Calculated properties

wurtzite GaN with Sr on 4.17% of the cation sites and Si on 4.17% of the cation sites, stress-free, one quasi-random Ga44Sr2Si2N48 cell | hybrid DFT (HSE06) (remark: the same calculation in r2SCAN+rVV10 missed its lab check) | in-plane optical dielectric constant (perpendicular to c) 5.12 | ε∞ (E ∥ c) 5.25
reaction Mo(PF3)(g) + e⁻ → Mo⁺(g) + PF3⁻(g) + e⁻ | B2GP-PLYP-D3(BJ)//ωB97X-D3(BJ) (remark: not checked against measurements; a ground state's spin is unsure) | thermodynamic threshold energy at 0 K 7.58 eV
Al(EtCp)Cl2 adsorbed on Al/Co-terminated CoAl(110) | detailed balance with unit sticking on rev-vdW-DF2 (remark: this method missed its lab check on binding energies) | log10 of the rate constant for desorption in s⁻¹ at 200 °C -15.2 | log10 of the rate constant for desorption in s⁻¹ at 300 °C -9.2 | log10 of the rate constant for desorption in s⁻¹ at 400 °C -5.0
F-43m GaAs containing 6.9×10²⁰ cm⁻³ of C_As defects (3.12% of As sites), non-SOC calculation, ordered array of neutral impurities, host at its undoped r2SCAN lattice constants | TASK on r2SCAN geometries (remark: not checked against measurements) | Fermi energy below the valence band edge for jellium doping of the pure host to the same hole density 0.235 eV
decomposition of adsorbed BN(C(CH3)(NCH3))(CH3) to adsorbed Me-amd and an adsorbed boron atom on Ni(111), Me-amd: N,N'-dimethylacetamidinate | harmonic transition-state theory on RPBE//rev-vdW-DF2 | decadic logarithm of the forward rate coefficient in s⁻¹ at 200 °C -8.8 | decadic logarithm of the forward rate coefficient in s⁻¹ at 300 °C -5.0 | decadic logarithm of the forward rate coefficient in s⁻¹ at 400 °C -2.4 | common logarithm of the rate constant of the back reaction in s⁻¹ per site, at 300 °C and unit coverages 9.7
the gas-phase reaction [Sc(OEt)3]2 → 2 Sc(OEt)3 | a collision-limit estimate on PBE0-D3(BJ) (remark: not checked against measurements) | upper-bound log10 k(p→∞) at 200 °C, with k in s⁻¹ -6.0 | upper-bound log10 k(p→∞) at 300 °C, with k in s⁻¹ -0.8 | upper-bound log10 k(p→∞) at 400 °C, with k in s⁻¹ 2.8
diamond cubic silicon (Fd-3m, cubic), Ge at a substitutional site complexed with a native Si interstitial, charge +1, spin 1/2, about Cs symmetry, nucleus: Si with 4 Si at 2.35 to 2.37 Å, 4.47 Å from the atom with the most spin | PBEsol on HSE06 geometries (remark: this charge is never the stable one; the isotropic part lacks core polarization) | isotropic part of the ²⁹Si hyperfine tensor -59.1 MHz | A_dip(²⁹Si) (A∥ = A_iso + 2A_dip) -1.61 MHz
bare TiSi2(001) in the C54 phase, reaction Ru(tmm)(CO)3 → Ru(tmm)(CO)2* + CO* (Ru(tmm)(CO)3 = tricarbonyl(trimethylenemethane)ruthenium) at a full inhibitor layer of butylphosphonic acid (bound by BuPO3H2 → PC4H10O3* + H*; 3.8 per nm²), less one molecule per cell,, at a gas pressure of 10 Pa, in a 1.57 nm² simulation cell | transition-state theory on optB88-vdW//r2SCAN+rVV10 (remark: not checked against measurements; a surface atom is drawn up, over an unknown barrier; from a constrained structure, not a true saddle; the slab has a lower form; with estimated vibrations) | log10 of the rate constant from the adsorbed state in s⁻¹ at 250 °C -4.3
xenon–rhenium neutral-atom pair in isolation, lowest electronic state found, relative to the separated-atom limit | scalar-relativistic PBE0 (remark: not checked against measurements; lacks spin-orbit coupling, which matters here) | pair interaction energy at an interatomic distance of 3.25 Å 0.194 eV | pair interaction energy at an interatomic distance of 3.5 Å 0.092 eV | pair interaction energy at an interatomic distance of 3.75 Å 0.037 eV
Be-doped monoclinic Hf0.5Zr0.5O2 (P21/c) with Be on 3.12% of cation sites and charge-compensating vacancies on 1.56% of O sites, zero stress, one Zr16Hf15BeO63 special quasirandom structure (SQS) | r2SCAN+rVV10 (remark: not checked against measurements) | calculated band-gap energy (counting any defect levels) 4.12 eV
the gas-phase dissociative ionization e⁻ + MoO2(NMe2)2 → MoO2(NMe2)⁺ + NMe2 + 2 e⁻ | B2GP-PLYP-D3(BJ)//ωB97X-D3(BJ) (remark: not checked against measurements) | thermodynamic threshold energy at 0 K 11.21 eV
single Na atom on freestanding InSe monolayer with one Se vacancy in the top Se layer | r2SCAN+rVV10 (remark: this method missed its lab check) | E_bind at the most favourable binding site, free-atom reference, positive when bound 2.11 eV | energy of the transition state for crossing the sheet, with the free atom as zero 0.19 eV | energy change on moving one Na atom from the bulk to its most stable site -0.98 eV | transition-state energy for passing through the sheet, relative to bulk Na 1.32 eV | energy at the most stable site relative to an adatom on the pristine sheet -0.83 eV | energy relative to an adatom on the pristine sheet at the transition state for passing through 1.47 eV
amorphous InZnO_x (In/Zn = 1/1), Zn atom (bonded to 4 O at 1.92 to 1.98 Å), defect-free, melt-quenched sample 2 | HSE06 on r2SCAN geometries (remark: such values missed their lab check; a learned potential made the glass) | ⁶⁷Zn NMR quadrupolar coupling parameter C_Q 18.8 MHz
first intermediate in the aqueous cleavage of the P-O bond of PO(OH)2-OSi(OH)3 (a cluster model of phosphosilicate glass) by water, 3 further explicit waters, in pure water, associative path; at this point: adduct | ωB97M-V/SMD//B3LYP-D4 | P–O(leaving group) Wiberg bond index 0.49 | q_IAO(central P) 2.20 e | IAO partial charge of the leaving oxygen atom -1.03 e
gallium–antimony neutral-atom pair in isolation, lowest-energy electronic solution found, head-on encounter, energy as E_CM | scalar-relativistic LDA (remark: not checked against measurements) | distance of closest approach at 1000 eV 0.642 Å | distance of closest approach at 3000 eV 0.4603 Å
C_ad on the (0001) face of Ru, C at its most stable site, 1.7 atoms/nm² | rev-vdW-DF2 | C z-coordinate relative to the top atoms of the clean slab (positive towards vacuum) 1.06 Å | distance from the carbon atom to its nearest ruthenium neighbor 1.93 Å | Bader charge of the carbon atom -0.58 e
H⁺ dissociation from aqueous [Pd(OH)3(H2O)]⁻ to form [Pd(OH)4]²⁻ | ωB97M-V/C-PCM//B3LYP-D4 with no outer waters and a literature proton hydration energy (remark: the same calculation in ωB97M-V/SMD missed its lab check) | acid dissociation exponent at 25 °C 16.3
β-Si3N4(0001) with 6.0 OH and 6.0 NH per nm², etch step (*N)2(*NH)Si(OH) + H2O(g) → (*N)2Si(OH)2···*NH2 (H2O adding across the Si-N back bond (to *NH)), 1.50 nm² cell | HSE06-D3(BJ)//r2SCAN+rVV10 (remark: not checked against measurements; the surface is metastable, as it has a lower form) | ΔE_ads prior to reaction (< 0 when bound) -0.58 eV | product energy relative to the separated reactants 1.02 eV
polar Pca2₁ phase of Hf0.5Zr0.5O2 with 6.25 cat.% Sc and compensating vacancies on 1.56% of O sites, in-plane lattice fixed to the polar phase's (001) plane at +3% biaxial strain, most stable orientation of this phase, one Hf15Zr15Sc2O63 special quasirandom structure | DFT (r2SCAN) (remark: not checked against measurements) | min(a_pc, b_pc, c_pc) 4.969 Å | median of the three pseudocubic lattice parameters 5.202 Å | longest pseudocubic lattice constant 5.415 Å
Mn_4 on clean Ti-terminated TiN(111), most favorable adsorption geometry found, cluster unreacted with the surface | RPBE (remark: the same calculation in r2SCAN+rVV10 missed its lab check; the slab's magnetism may be an artefact) | cohesive energy per atom of the adsorbed cluster, including its bonding to the surface, vs. free atoms (positive = bound) 2.96 eV | splitting energy into 2-atom + 2-atom adsorbed clusters 0.91 eV
A-lanthana, Ta-on-La substitution | r2SCAN with HSE06 band edges (remark: spin-orbit coupling matters here, and is left out; less sure for a partly filled d or f shell; r2SCAN misplaces the host's 4f levels; a charge may not be stable; the host's gap may be too narrow) | (-3/-4) charge transition level above the VBM 4.82 eV | (-3/-4) charge transition level below the CBM 0.46 eV
CoCl2(s) (R-3m), etch reaction CoCl2(s) + CO(g) → CoCl2(CO)(g) | r2SCAN+rVV10 (remark: another spin state is close in energy) | energy change of the overall reaction per etched atom 1.51 eV
Ge(OH)3-Cl + H3O⁺(aq) (acid hydrolysis, Ge–Cl cleavage), 3 additional explicit water molecules, 1 M etchant, associative mechanism | PBE0-D3(BJ)/SMD//B3LYP-D4 (remark: this method missed its lab check; in ωB97M-V/SMD it lies below a neighboring minimum, so is no barrier from that side; probably too high, as the hydronium must stay beside the bond) | Gibbs energy ΔG at 25 °C of transition state 2 (2 hydrogen transfers) referenced to infinitely separated reactants 61.3 kJ mol⁻¹
gaseous InMe2(tBu), name: (tert-butyl)dimethylindium | B2GP-PLYP-D3(BJ)//ωB97X-D3(BJ) (remark: not checked against measurements) | ionisation energy (vertical) 7.94 eV | adiabatic IE 7.00 eV | AEA 0.38 eV | first VDE of the corresponding monoanion 1.07 eV
quartz (silicon dioxide) (P3221, trigonal), Pt-on-Si substitution, charge 0, spin 1, about C2 symmetry, nucleus: O with 1 Si at 1.63 Å and 1 Pt at 1.89 Å, 1.89 Å from the atom with the most spin, mean of 2 alike | hybrid DFT (HSE06) | ¹⁷O isotropic hyperfine coupling constant -8.89 MHz | ¹⁷O anisotropic HFCC A_aniso (A∥ = A_iso + 2A_aniso) -18.8 MHz | C_Q(¹⁷O) -6.35 MHz | EFG asymmetry parameter η 0.78 | net spin within the atom's Voronoi cell 0.224 electrons | site-projected net spin of s character (PAW sphere) 0.004 electrons
cleavage of the Ge–O bond of GeH3-OH by HF in the presence of H3O⁺ in water, with 3 extra water molecules treated explicitly, 1 mol L⁻¹ preassembled etchant, via an associative pathway | r2SCAN-D4/SMD//B3LYP-D4 (remark: this method missed its lab check; rough, as its top isn't a saddle) | maximum Gibbs energy rise from the reactants or any minimum to a later transition state at 25 °C 15.7 kJ mol⁻¹ | log10 of the per-bond transition state theory rate in s⁻¹ at 25 °C with 1 M preformed etchant complex 10.0
the gas-phase ion-pair formation e⁻ + InF2Cl → InF2⁺ + Cl⁻ + e⁻ | PBE0-D3(BJ)//ωB97X-D3(BJ) (remark: not checked against measurements) | thermodynamic threshold energy at 0 K 9.04 eV
CsCl-type LaTl (Pm-3m, cubic), DFT-r2SCAN optimised crystal structure | PBEsol + Boltzmann transport with a constant mean free path (remark: not checked against measurements) | orbital magnetoresistance with the field perpendicular to the current (three-axis average, field × mean free path = 100 T nm) 1.1 % | orbital magnetoresistance with the field perpendicular to the current (three-axis average, field × mean free path = 1000 T nm) 41 % | orbital contribution to the longitudinal magnetoresistance at Bλ = 100 T nm, averaged over x, y and z 0.51 % | orbital contribution to the longitudinal magnetoresistance at Bλ = 1000 T nm, averaged over x, y and z 15 %
amorphous Al2O3 with 7.2 OH/nm², reaction O-H* + Ru(tmm)(CO)3 → O-Ru(CO)3(tmm·H)* (Ru(tmm)(CO)3 = tricarbonyl(trimethylenemethane)ruthenium) at a full inhibitor layer of acetylacetone (enol) (bound by Hacac + OH* → C5H7O2* + H2O; 3.6 per nm²), 1.11 nm² supercell | HSE06-D3(BJ)//r2SCAN+rVV10 (remark: not checked against measurements; a higher saddle may lie on the way; a surface atom is drawn up, over an unknown barrier; an unconfirmed saddle; one patch of a glass that a learned potential made; the slab has a lower form) | energy of the transition state with respect to the separated reactants 2.35 eV | energy barrier with respect to the adsorbed state 2.93 eV | change in transition-state energy on inhibition, inhibited minus uninhibited, most favourable site on each surface 1.69 eV
monoclinic hafnia, N-on-O substitution complexed with a Cu interstitial, most stable configuration of each charge state | DFT (r2SCAN) (remark: not checked against measurements) | Ω_rel at q = 0 8.2 Å3 | strain derivative of the formation energy in charge state 0 under tensile biaxial strain in the (001) plane -134 meV/% | strain derivative of the defect formation energy under uniaxial tension along [100], charge state 0 -53 meV/%
titanium monocarbide (Fm-3m, cubic), Mg-on-Ti substitution, element-rich limits at μ_i = μ_i(pure element) or where a vacancy formation energy reaches zero, other compounds neglected | DFT (r2SCAN) (remark: not checked against measurements) | dissolution energy of Mg from bulk Mg (Ti-rich) 3.39 eV | dissolution energy of Mg from bulk Mg (C-rich) 2.58 eV
gaseous MgEtCl, name: chloro(ethyl)magnesium | PBE0-D3(BJ)//ωB97X-D3(BJ) (remark: not checked against measurements) | ionisation energy (vertical) 9.08 eV | adiabatic IE 8.40 eV | AEA 0.63 eV | first VDE of the corresponding monoanion 1.18 eV